clean vicinal Si(001)-2×1 with rebonded SB steps, reaction NH3(g) → NH2* + H* (dissociative adsorption) at two neighbouring rebonded atoms at a step's foot (bare Si and bare Si), 4.73 nm² slab cell | r²SCAN+rVV10 (remark: other bonds change too; the steps were kept buckled, though a level form with spins is lower in some methods) | length of the new N-Si bond in the product 1.72 Å | length of the new H-Si bond in the product 1.49 Å